Computed values

HSE06 gives Cl on O's site next to Ta on Zr's site in monoclinic ZrO2 (P21/c) a net magnetic moment of the defect with charge +4 of 0 Bohr magnetons, a net magnetic moment of the defect with charge +2 of 0 Bohr magnetons, a net magnetic moment of the defect with charge +1 of 1 Bohr magnetons, a net magnetic moment of the defect with charge 0 of 2 Bohr magnetons and a net magnetic moment of the defect with charge -2 of 0 Bohr magnetons. DD-RSH-CAM predicts that Cu on Sr's site in cubic SrTiO3 (Pm-3m) (remark: The perfect crystal gains by a distortion that a defect or a carrier set off in another calculation, so it is probably unstable at 0 K, and these numbers are for the undistorted form) has a (+/0) charge transition level above the VBM of 0.60 eV, a (+/0) charge transition level below the CBM of 3.66 eV, a (0/−) charge transition level above the VBM of 3.62 eV and a (0/−) charge transition level below the CBM of 0.64 eV. r2SCAN with HSE06 band edges gives v_Sr in strontium metavanadate (SrV2O6) (C2/m, no. 12) (remark: The perfect crystal gains by a distortion that a defect or a carrier set off in another calculation, so it is probably unstable at 0 K, and these numbers are for the undistorted form) a (4+/3+) charge transition level above the VBM of 0.50 eV, a (4+/3+) charge transition level below the CBM of 3.50 eV, a (3+/2+) charge transition level above the VBM of 1.38 eV, a (3+/2+) charge transition level below the CBM of 2.62 eV, a (2+/2−) charge transition level above the VBM of 1.51 eV and a (2+/2−) charge transition level below the CBM of 2.49 eV. r2SCAN with HSE06 band edges predicts that Sb_Sn in barium copper tin sulfide (BaCu2SnS4) (P3121, no. 152) (optimal growth conditions for forming the defect) has a formation energy at the VBM for charge state +1 of -0.04 eV, a formation energy at the VBM for charge state 0 of 0.84 eV and a formation energy at the VBM for charge state -1 of 1.83 eV. r2SCAN with HSE06 band edges gives V_H in rubidium hydrogen sulphate (RbHSO4) (Pc, no. 7) (Wyckoff site 2a, x = 0.0, y = 0.43, z = 0.3) (remark: further charges may be stable) a number of unpaired electrons in the 0 charge state of 1 and a number of unpaired electrons in the -1 charge state of 0.00. r2SCAN with HSE06 band edges predicts that Mo_Bi in Bi10Mo3O24 (C2, no. 5) (direct coordinates 0.24 0.48 0.81, Wyckoff symbol 4c) (remark: From another starting structure this defect rearranged the whole cell, so a lower form exists, its energies are upper limits, and its levels may be wrong) has a number of unpaired electrons in the +3 charge state of 0.00, a number of unpaired electrons in the +2 charge state of 1 and a number of unpaired electrons in the 0 charge state of 3. r2SCAN predicts that the (111) L12 TaRh3 surface (terminated by TaRh3 over TaRh3) has a surface energy per unit area of 2.61 J/m2. HSE06 gives the (110) surface of Ca2BeSi2O7 (P-421m) (ending in Ca over 2 O, from the bulk band edges) an electron affinity of -0.04 eV. r2SCAN gives the (100) NiPd3 surface (P4/mmm, no. 123) (terminated by NiPd over 2 Pd and, on the other side, terminated by 2 Pd over NiPd) a surface energy averaged over both terminations of 1.89 J/m2 and an average of the principal surface stresses (mean of both faces, tension positive) of 0.9 N/m. HSE06 gives Te_Sb in chalcostibite copper antimony disulphide (remark: further charges may be stable) a (+/−) charge transition level above the VBM of 0.76 eV and a (+/−) charge transition level below the CBM of 0.86 eV. HSE06 gives the Zr_Hf-O_i complex in polar orthorhombic hafnium(IV) oxide (Pca21, no. 29) (remark: the host may rearrange around Zr_Hf–O_i(+2)) a net magnetic moment of the defect with charge +2 of 0 Bohr magnetons. r2SCAN predicts that a neutral Nb vacancy in Ru2NbAl (Fm-3m) (Nb-rich) (remark: ends as Ru on Nb's site beside a vacancy of Ru) has a ΔEf of 4.74 eV. r2SCAN gives the (001) surface of Y2FeAl4Ge2 (I4/mmm) (ending in Y over Ge) an outward relaxation of surface Y atoms relative to the slab center of -0.14 Å. r2SCAN predicts that the (001) ordered In1.75Ga0.25O3 surface (C2/c, no. 15) (terminated by In over In2O6, from the bulk band edges) has an electron affinity of 4.46 eV. r2SCAN with HSE06 band edges gives Cu on Zn's site in 4H-ZnS (P63mc) (site 2b at 1/3 2/3 0.25, in the growth that favours it most) (remark: further charges may be stable) a formation energy at the VBM for charge state +2 of 1.42 eV, a formation energy at the VBM for charge state 0 of 0.59 eV and a formation energy at the VBM for charge state -1 of 1.75 eV. r2SCAN predicts that the (11-20) surface of Ba3V2O3S4 (P63) (ending in Ba over S) has a calculated E_gap at the surface of 0.20 eV. HSE06 gives the La_Ca-Na_Ca complex in calcium difluoride (CaF2) (Fm-3m, no. 225) (remark: the host may rearrange around La_Ca–Na_Ca(-2)) a (−/2−) charge transition level above the VBM of 9.14 eV and a (−/2−) charge transition level below the CBM of 0.31 eV. r2SCAN gives the (100) surface of K2Mn3S4 (P2/c) (ending in half a plane of K over 2 S, from the bulk band edges) an ionization potential of 2.33 eV. r2SCAN+rVV10 predicts that the (10-13) surface of 1T-SnSe2 (P-3m1) (ending in Se over Se, Sn and Se, from the bulk band edges) has an ionization potential of 6.52 eV. r2SCAN with HSE06 band edges gives Mg_La in La4Al2O9 (P21/c, no. 14) (lattice site 4e (0.47, 0.58, 0.19), growth environment where the defect forms most readily) an energy of defect formation with the Fermi level at the gap centre of 1.47 eV. r2SCAN gives the (011) face of gallium orthovanadate (GaVO4) (Cmcm, no. 63) (terminated by 3 O over O) an E − E_VBM of occupied surface states of 0.53 eV and a scalar surface stress ½ Tr f (positive if tensile) of 0.4 N/m. r2SCAN predicts that the (100) SrHfGe2O7 surface (C2, no. 5) (terminated by GeO over O) has an outward relaxation of surface Ge atoms relative to the slab center of -1.15 Å and an outward relaxation of surface O atoms relative to the slab center of -0.18 Å. HSE06 gives O on N's site in Zn2Sn2As3N (C2) a (+/0) charge transition level above the VBM of 0.28 eV and a (+/0) charge transition level below the CBM of 0.00 eV. r2SCAN+rVV10 with HSE06 band edges gives N_Se in Ag2CdSiTe2Se2 (C2, no. 5) a (0/−) charge transition level above the VBM of 0.13 eV and a (0/−) charge transition level below the CBM of 1.20 eV.